With HISS, we obtain for a Ru<sub>i</sub><sup>0</sup> center in Fr<sub>2</sub>KRuF<sub>6</sub> (space group Fm-3m) (cell size N<sub>atoms</sub> = 30) a total spin magnetic moment of the cell of 5 μ_B and a max. atomic spin moment m<sub>s</sub> of 2.439 μ_B.
Calculations on a Sb<sub>S</sub> center in K<sub>2</sub>WO<sub>3</sub>S (space group P-1) (1 out of 4) with MVS yield a total spin magnetic moment of the cell of 1.008 μ_B and a max. atomic spin moment m<sub>s</sub> of 0.331 μ_B.
With rVV10, we obtain for a Cu<sub>Zn</sub> center in BeZnI<sub>4</sub> (space group I222) (1 out of 8) a total spin magnetic moment of the cell of 1 μ_B and a max. atomic spin moment m<sub>s</sub> of 0.286 μ_B.
With TASK, we obtain for a Pb<sub>Tl</sub> center (site 1 of 2) in ordered K<sub>0.5</sub>Na<sub>0.5</sub>TlBr<sub>2</sub> (space group P2/m) (1 out of 8) a total spin magnetic moment of the cell of 0.986 μ_B and a max. atomic spin moment m<sub>s</sub> of 0.308 μ_B.
With r²SCAN+D3(BJ), we obtain for Sb substituting for S in 1T-PtS2 (space group P-3m1) (1 in 18) (remark: doubtful) a total spin magnetic moment of the cell of 0.407 μ_B and a max. atomic spin moment m<sub>s</sub> of 0.051 μ_B.
Calculations on a Ge<sub>As</sub> center in ordered GaP<sub>0.75</sub>As<sub>0.25</sub> (space group P222<sub>1</sub>) (1 out of 4) with HSE (remark: doubtful) yield a total spin magnetic moment of the cell of 0.000 μ_B and a max. atomic spin moment m<sub>s</sub> of 0.000 μ_B.
Calculations on a Vac<sub>Ce</sub><sup>0</sup> center in CeAgAs<sub>2</sub> (space group P4/nmm) (cell size N<sub>atoms</sub> = 32) with GGA-PBEsol (remark: doubtful) yield a total spin magnetic moment of the cell of 0.000 μ_B.
With optPBE-vdW, we obtain for a neutral Sr vacancy (site 1 of 2) in BaSr3S4 (space group P4/mmm) (32-atom cell) (remark: doubtful: the moment doesn't fit the electron count, so bands are partly filled on this k-mesh) a total spin magnetic moment of the cell of 1.58 μ_B and a max. atomic spin moment m<sub>s</sub> of 0.141 μ_B.
With GGA-PBEsol, we obtain for an As<sub>O</sub> center (site 1 of 2) in Rh2O3(II)-type aluminium oxide (1 out of 24) a total spin magnetic moment of the cell of 1 μ_B and a max. atomic spin moment m<sub>s</sub> of 0.284 μ_B.
Calculations on a Vac<sub>Br</sub><sup>0</sup> center (14-fold site) in ordered Cs<sub>0.6</sub>Li<sub>0.4</sub>Br (space group Imm2) (cell size N<sub>atoms</sub> = 30) with N12 (remark: doubtful) yield a total spin magnetic moment of the cell of 0.329 μ_B and a max. atomic spin moment m<sub>s</sub> of 0.009 μ_B.
With GGA-PBEsol, we obtain for a neutral Au-on-Ti antisite (13-fold site) in Ti4MnAu3 (space group P4/mmm) (32-atom cell) (remark: doubtful) a total spin magnetic moment of the cell of 4.73 μ_B and a max. atomic spin moment m<sub>s</sub> of 0.510 μ_B.
With LDA, we obtain for Cu substituting for Cd in CdZn3Se4 (space group Cm) (1 in 4) (remark: doubtful: the moment doesn't fit the electron count, so bands are partly filled on this k-mesh) a total spin magnetic moment of the cell of 0.541 μ_B and a max. atomic spin moment m<sub>s</sub> of 0.157 μ_B.
Calculations on a Pt<sub>Al</sub> center in WAlO<sub>4</sub> (space group C2/m) (1 out of 8) with r²SCAN yield a total spin magnetic moment of the cell of 1 μ_B and a max. atomic spin moment m<sub>s</sub> of 0.298 μ_B.
With GGA-PBEsol, we obtain for a Mo<sub>Cr</sub> center in Ti<sub>2</sub>CrPt<sub>9</sub> (space group P4/mmm) (1 out of 4) (remark: doubtful) a total spin magnetic moment of the cell of 11.24 μ_B.
Calculations on N substituting for O (site 5 of 5) in U3H2O10 (space group P-1) (1 in 20) with r²SCAN yield a total spin magnetic moment of the cell of 1 μ_B and a max. atomic spin moment m<sub>s</sub> of 0.594 μ_B.
Calculations on an Al<sub>As</sub><sup>0</sup> center (site 6 of 7) in ordered Ga<sub>0.375</sub>Al<sub>0.625</sub>As<sub>0.875</sub>Sb<sub>0.125</sub> (space group Cm) (cell size N<sub>atoms</sub> = 32) with LDA (remark: doubtful: the moment doesn't fit the electron count, so bands are partly filled on this k-mesh) yield a total spin magnetic moment of the cell of 0.764 μ_B and a max. atomic spin moment m<sub>s</sub> of 0.054 μ_B.
With rVV10, we obtain for a neutral Co vacancy in NbCoTe2 (space group P3m1) (36-atom cell) (remark: doubtful: the moment doesn't fit the electron count, so bands are partly filled on this k-mesh) a total spin magnetic moment of the cell of 0.756 μ_B and a max. atomic spin moment m<sub>s</sub> of 0.101 μ_B.
Calculations on a S<sub>O</sub> center (site 3 of 3) in Hf<sub>3</sub>VO<sub>8</sub> (space group C2/m) (1 out of 32) with r²SCAN yield a total spin magnetic moment of the cell of 4 μ_B and a max. atomic spin moment m<sub>s</sub> of 0.878 μ_B.
Calculations on a Sn<sub>As</sub> center in Ca<sub>2</sub>AsI (space group P3m1) (doped with 25% tin) with r²SCAN yield a total spin magnetic moment of the cell of 0.999 μ_B and a max. atomic spin moment m<sub>s</sub> of 0.284 μ_B.
Calculations on vanadium on the Ti site in a sheet of titanium(II) chloride (1 out of 12) with r²SCAN yield a total spin magnetic moment of the cell of 1 μ_B and a max. atomic spin moment m<sub>s</sub> of 2.120 μ_B.
With LDA, we obtain for a H<sub>i</sub><sup>0</sup> center in Mn<sub>2</sub>CuAs<sub>2</sub>O<sub>8</sub> (space group P-1) (cell size N<sub>atoms</sub> = 26) (remark: doubtful: the cells may be in different spin or electronic states, so their differences needn't come from the stated change) a total spin magnetic moment of the cell of 19 μ_B.
With LDA, we obtain for Ti substituting for In in CuInTe2 (space group I-42d) (1 in 10) (remark: doubtful: the moment doesn't fit the electron count, so bands are partly filled on this k-mesh) a total spin magnetic moment of the cell of 0.763 μ_B and a max. atomic spin moment m<sub>s</sub> of 0.922 μ_B.
Calculations on a Cu<sub>Cd</sub> center in Cs<sub>2</sub>CdS<sub>2</sub> (space group Ibam) (1 out of 6) with GGA-PBEsol yield a total spin magnetic moment of the cell of 1 μ_B and a max. atomic spin moment m<sub>s</sub> of 0.341 μ_B.
Calculations on a P<sub>In</sub><sup>0</sup> center (next to 4 As) in ordered InP<sub>0.125</sub>As<sub>0.75</sub>Sb<sub>0.125</sub> (space group Fmm2) (cell size N<sub>atoms</sub> = 32) with r²SCAN yield a total spin magnetic moment of the cell of 0.000 μ_B and a max. atomic spin moment m<sub>s</sub> of 0.000 μ_B.
With AM05, we obtain for a Vac<sub>Hg</sub><sup>0</sup> center (site 2 of 3) in Cd<sub>2</sub>Hg<sub>3</sub>ZnSe<sub>6</sub> (space group P3m1) (cell size N<sub>atoms</sub> = 36) (remark: doubtful: the moment doesn't fit the electron count, so bands are partly filled on this k-mesh) a total spin magnetic moment of the cell of 0.599 μ_B and a max. atomic spin moment m<sub>s</sub> of 0.109 μ_B.
Calculations on a Te<sub>I</sub> center in Cs<sub>2</sub>CaCl<sub>2</sub>I<sub>2</sub> (space group I4/mmm) (1 out of 10) with GGA-PBEsol yield a total spin magnetic moment of the cell of 1 μ_B and a max. atomic spin moment m<sub>s</sub> of 0.622 μ_B.
With GGA-PBEsol, we obtain for an As<sub>S</sub> center in ordered Mg<sub>0.5</sub>Zn<sub>0.5</sub>S (space group P-4m2) (1 out of 16) a total spin magnetic moment of the cell of 1 μ_B and a max. atomic spin moment m<sub>s</sub> of 0.339 μ_B.
With GAM, we obtain for a Ge<sub>O</sub> center in rhombohedral barium titanium oxide (1 out of 21) a total spin magnetic moment of the cell of 2 μ_B and a max. atomic spin moment m<sub>s</sub> of 0.681 μ_B.
With GGA-PBEsol, we obtain for an In<sub>Pb</sub> center (site 1 of 6) in Pb<sub>6</sub>SSe<sub>2</sub>Te<sub>3</sub> (space group P3m1) (1 out of 18) (remark: doubtful) a total spin magnetic moment of the cell of 0.328 μ_B and a max. atomic spin moment m<sub>s</sub> of 0.070 μ_B.
With r²SCAN+D3(BJ), we obtain for a Sb<sub>Li</sub> center in ferroelectric LN (1 out of 8) (remark: doubtful: the moment doesn't fit the electron count, so bands are partly filled on this k-mesh) a total spin magnetic moment of the cell of 0.741 μ_B and a max. atomic spin moment m<sub>s</sub> of 0.099 μ_B.
With GGA-PBEsol, we obtain for vanadium on the W site (site 1 of 2) in tricalcium tungstate (space group R-3) (1 out of 4) a total spin magnetic moment of the cell of 1 μ_B and a max. atomic spin moment m<sub>s</sub> of 0.129 μ_B.
Calculations on an O<sub>i</sub><sup>0</sup> center in VGa<sub>2</sub>O<sub>4</sub> (space group Imma) (cell size N<sub>atoms</sub> = 28) with HISS yield a total spin magnetic moment of the cell of 0.000 μ_B and a max. atomic spin moment m<sub>s</sub> of 2.322 μ_B.